Computed values

When electrons in Au2S (Pn-3m) is calculated with HSE06 + spin-orbit coupling, the maximum power factor divided by relaxation time at room temperature is 11 ×10¹⁰ W/(m K² s), the maximum power factor divided by relaxation time at 600 K is 37 ×10¹⁰ W/(m K² s) and the maximum power factor divided by relaxation time at 900 K is 70 ×10¹⁰ W/(m K² s).
When mobile electrons in tetragonal AgCd$_2$GaTe$_4$ (I-42m, no. 121) is calculated with r2SCAN + spin-orbit coupling, the maximum power factor divided by relaxation time at room temperature is 1.1 ×10¹⁰ W/(m K² s), the maximum power factor divided by relaxation time at 600 K is 4.5 ×10¹⁰ W/(m K² s) and the maximum power factor divided by relaxation time at 900 K is 12 ×10¹⁰ W/(m K² s).
When electrons in Bi2MgSe4 (R-3m) is calculated with r2SCAN + spin-orbit coupling (remark: The undoped crystal's own electrons and holes change the coefficient by 10 μV/K or more up to 10¹⁸ per cm³ at 600 K and up to 10¹⁹ at 900 K, and the second set's often at heavier doping and lower temperature too. Those values hang on the gap, and on giving electrons and holes the same relaxation time. r2SCAN usually makes a gap too narrow. HSE06 gives these bands a gap of 0.51 eV), the maximum power factor per unit relaxation time (PF/τ) for Seebeck magnitudes ≥ 100 μV/K at room temperature is 1.9 ×10¹⁰ W/(m K² s), the maximum power factor per unit relaxation time (PF/τ) for Seebeck magnitudes ≥ 100 μV/K at 600 K is 4.8 ×10¹⁰ W/(m K² s) and the maximum power factor per unit relaxation time (PF/τ) for Seebeck magnitudes ≥ 100 μV/K at 900 K is 8.0 ×10¹⁰ W/(m K² s).
When electrons in Ba2PCl (R-3m) is calculated with r2SCAN + spin-orbit coupling, the maximum power factor divided by relaxation time at room temperature is 11 ×10¹⁰ W/(m K² s), the maximum power factor divided by relaxation time at 600 K is 30 ×10¹⁰ W/(m K² s) and the maximum power factor divided by relaxation time at 900 K is 54 ×10¹⁰ W/(m K² s).
We ran HSE06 + spin-orbit coupling on hole transport in rhombohedral Nb$_2$Ru$_3$Si$_2$ (R3m, no. 160) and found that its maximum power factor divided by relaxation time at room temperature is 14 ×10¹⁰ W/(m K² s), its maximum power factor divided by relaxation time at 600 K is 53 ×10¹⁰ W/(m K² s) and its maximum power factor divided by relaxation time at 900 K is 91 ×10¹⁰ W/(m K² s).
We ran HSE06 + spin-orbit coupling on hole transport in monoclinic ordered Sr$_{1.25}$Ca$_{0.75}$Si (Pm, no. 6) and found that its maximum power factor divided by relaxation time at room temperature is 8.9 ×10¹⁰ W/(m K² s), its maximum power factor divided by relaxation time at 600 K is 20 ×10¹⁰ W/(m K² s) and its maximum power factor divided by relaxation time at 900 K is 27 ×10¹⁰ W/(m K² s).
When hole transport in tetragonal Ag$_2$GeP$_2$ (I-42d, no. 122) is calculated with HSE06 + spin-orbit coupling, the maximum power factor divided by relaxation time at room temperature is 2.0 ×10¹⁰ W/(m K² s), the maximum power factor divided by relaxation time at 600 K is 5.3 ×10¹⁰ W/(m K² s) and the maximum power factor divided by relaxation time at 900 K is 9.4 ×10¹⁰ W/(m K² s).
When electrons in YPSe3S (P-1) is calculated with HSE06 + spin-orbit coupling, the maximum power factor divided by relaxation time at room temperature is 7.9 ×10¹⁰ W/(m K² s), the maximum power factor divided by relaxation time at 600 K is 18 ×10¹⁰ W/(m K² s) and the maximum power factor divided by relaxation time at 900 K is 29 ×10¹⁰ W/(m K² s).
When mobile electrons in orthorhombic Sr$_4$AsNTe (Cmcm, no. 63) is calculated with HSE06 + spin-orbit coupling, the maximum power factor per unit relaxation time (PF/τ) for Seebeck magnitudes ≥ 100 μV/K at 900 K is 13 ×10¹⁰ W/(m K² s).
When hole transport in rhombohedral Ca$_4$MgSe$_5$ (R-3m, no. 166) is calculated with r2SCAN + spin-orbit coupling, the maximum power factor divided by relaxation time at room temperature is 4.7 ×10¹⁰ W/(m K² s), the maximum power factor divided by relaxation time at 600 K is 10 ×10¹⁰ W/(m K² s) and the maximum power factor divided by relaxation time at 900 K is 18 ×10¹⁰ W/(m K² s).
We ran r2SCAN + spin-orbit coupling on holes in CdAlSbTe (R3m) and found that its maximum power factor divided by relaxation time at room temperature is 4.9 ×10¹⁰ W/(m K² s), its maximum power factor divided by relaxation time at 600 K is 16 ×10¹⁰ W/(m K² s) and its maximum power factor divided by relaxation time at 900 K is 30 ×10¹⁰ W/(m K² s).
We ran r2SCAN + spin-orbit coupling on holes in Ba2TaN3 (C2/c) and found that its maximum power factor divided by relaxation time at room temperature is 9.9 ×10¹⁰ W/(m K² s), its maximum power factor divided by relaxation time at 600 K is 13 ×10¹⁰ W/(m K² s) and its maximum power factor divided by relaxation time at 900 K is 15 ×10¹⁰ W/(m K² s).